First-principles data

C8H12N6O3 (P-1) | r2SCAN+rVV10 | volume: 8.7 Å³ per atom